Simulation summary

1. BaMgAu2In2 [P-3m1]: HSEsol mean density of states in a window of roughly ±0.2 eV centred on E_F 0.367 states/eV per atom, polycrystalline shear modulus in the Voigt-Reuss-Hill approximation 18.75 GPa, Young's modulus E in the Hill approximation 50.82 GPa, elastic stiffness c11 103.4 GPa, elastic stiffness c12 77.12 GPa, elastic stiffness c13 27.29 GPa
2. α-TiPd: DFT-PBEsol mean density of states in a window of roughly ±0.2 eV centred on E_F 1.184 states/eV per atom, average Fermi velocity 2.954 10⁵ m/s
3. TaAu3 [No. 123]: PBEsol+SOC mean density of states in a window of roughly ±0.2 eV centred on E_F 0.541 states/eV per atom, average Fermi velocity 6.491 10⁵ m/s
4. Ba2Zn4AlGaPb2 [No. 38]: BEEF-vdW (remark: doubtful) mean density of states in a window of roughly ±0.2 eV centred on E_F 0.408 states/eV per atom
5. MoNb2W3 [P4/mmm]: hybrid DFT (HSE06) mean density of states in a window of roughly ±0.2 eV centred on E_F 0.372 states/eV per atom, polycrystalline shear modulus in the Voigt-Reuss-Hill approximation 116.7 GPa, Young's modulus E in the Hill approximation 306.6 GPa, elastic stiffness c11 481.2 GPa, elastic stiffness c12 168.8 GPa, elastic stiffness c13 170.5 GPa
6. CaAu2Sn2 [P21/m], on the lattice of BaAu2Sn2: DFT (LDA) mean density of states in a window of roughly ±0.2 eV centred on E_F 0.470 states/eV per atom
7. HfPtPdCu [No. 119]: DFT (LDA) mean density of states in a window of roughly ±0.2 eV centred on E_F 0.363 states/eV per atom, average Fermi velocity 5.534 10⁵ m/s
8. RuNiRh [I4mm]: TM mean density of states in a window of roughly ±0.2 eV centred on E_F 1.315 states/eV per atom, average Fermi velocity 3.522 10⁵ m/s
9. Hf3CuAl3Si2 [No. 189]: DFT (r2SCAN) mean density of states in a window of roughly ±0.2 eV centred on E_F 0.287 states/eV per atom
10. TaRu3 [No. 139], fixed WRu3 cell: r2SCAN+SOC mean density of states in a window of roughly ±0.2 eV centred on E_F 0.949 states/eV per atom, average Fermi velocity 4.736 10⁵ m/s
11. La2PdIrMg4 [No. 38], fixed La2PdIrIn4 cell: DFT-PBEsol mean density of states in a window of roughly ±0.2 eV centred on E_F 0.681 states/eV per atom
12. Ti3Ru [No. 63]: SCAN mean density of states in a window of roughly ±0.2 eV centred on E_F 0.883 states/eV per atom, total-energy difference E − E_Immm 47.88 meV/atom
13. PtSe [R3m]: hybrid DFT (HSE06) mean density of states in a window of roughly ±0.2 eV centred on E_F 0.348 states/eV per atom
14. VGa [No. 63], fixed TaGa cell: DFT (r2SCAN) mean density of states in a window of roughly ±0.2 eV centred on E_F 0.475 states/eV per atom, average Fermi velocity 2.397 10⁵ m/s
15. Hf3CN2 [No. 71]: SCAN mean density of states in a window of roughly ±0.2 eV centred on E_F 0.245 states/eV per atom
16. Lu4Ir2AgAuC2 [No. 139], +2.25% shear deformation between [100] and [001]: hybrid DFT (HSE06) mean density of states in a window of roughly ±0.2 eV centred on E_F 0.209 states/eV per atom, strain energy E_s 1.429 meV/atom, τ_shear 1.115 GPa
17. Zr2As [I4/mmm]: PBEsol+SOC mean density of states in a window of roughly ±0.2 eV centred on E_F 0.620 states/eV per atom
18. Rh2Cu3 [I4/mmm], at 8 GPa: TASK mean density of states in a window of roughly ±0.2 eV centred on E_F 0.821 states/eV per atom, spin polarisation near the Fermi level -48.91 %, max. atomic spin moment m_s 0.732 μ_B
19. MoFe3Si2 [P4/mmm]: hybrid DFT (HSE06) mean density of states in a window of roughly ±0.2 eV centred on E_F 0.267 states/eV per atom
20. ZrMoS4 [Cm]: r2SCAN+D3(BJ) mean density of states in a window of roughly ±0.2 eV centred on E_F 0.542 states/eV per atom
21. Ir2GeSb [No. 26]: optB86b-vdW mean density of states in a window of roughly ±0.2 eV centred on E_F 0.169 states/eV per atom
22. LaAg2Pt3 [No. 65]: DFT-PBEsol mean density of states in a window of roughly ±0.2 eV centred on E_F 0.447 states/eV per atom, polycrystalline shear modulus in the Voigt-Reuss-Hill approximation 56.51 GPa, Young's modulus E in the Hill approximation 150.1 GPa, direction-averaged ω_p 4.405 eV, directionally averaged resistivity–mean free path product 16.17 10⁻¹⁶ Ω m², Voigt-Reuss-Hill Poisson ratio ν_VRH 0.328
23. iridium monoboride [No. 129]: PBEsol+SOC mean density of states in a window of roughly ±0.2 eV centred on E_F 0.332 states/eV per atom, average Fermi velocity 5.004 10⁵ m/s
24. NbRuIrCo [No. 47], under 1.5 GPa: SCAN mean density of states in a window of roughly ±0.2 eV centred on E_F 0.755 states/eV per atom, average Fermi velocity 4.241 10⁵ m/s
25. Y6LuScO2 [No. 225]: hybrid DFT (HSE06) mean density of states in a window of roughly ±0.2 eV centred on E_F 1.125 states/eV per atom
26. In7Sb2 [No. 162]: vdW-DF-cx (remark: doubtful) mean density of states in a window of roughly ±0.2 eV centred on E_F 0.477 states/eV per atom
27. YFe2P2 [No. 139], fixed YRu2P2 cell: hybrid DFT (HSE06) mean density of states in a window of roughly ±0.2 eV centred on E_F 0.244 states/eV per atom
28. NiAs-type titanium arsenide [No. 194], +4.5% shear deformation between [11-20] and [1-100]: WC mean density of states in a window of roughly ±0.2 eV centred on E_F 0.805 states/eV per atom, average Fermi velocity 2.912 10⁵ m/s
29. Zr2GaSb3 [P-4m2]: WC mean density of states in a window of roughly ±0.2 eV centred on E_F 0.377 states/eV per atom
30. MgCdPd3Si [No. 160], +1.6% [1-100] uniaxial strain, lateral dimensions fixed: DFT (r2SCAN) mean density of states in a window of roughly ±0.2 eV centred on E_F 0.203 states/eV per atom, strain energy E_s 2.567 meV/atom, tension-positive uniaxial stress 3.094 GPa
31. RuNiCu [No. 107]: rev-vdW-DF2 mean density of states in a window of roughly ±0.2 eV centred on E_F 1.251 states/eV per atom, average Fermi velocity 2.803 10⁵ m/s
32. Mn3Ga2Al [No. 65]: DFT-PBEsol mean density of states in a window of roughly ±0.2 eV centred on E_F 0.496 states/eV per atom, spin polarisation near the Fermi level -33.47 %, polycrystalline shear modulus in the Voigt-Reuss-Hill approximation 81.35 GPa, Young's modulus E in the Hill approximation 207.0 GPa, max. atomic spin moment m_s 2.435 μ_B, Voigt-Reuss-Hill Poisson ratio ν_VRH 0.272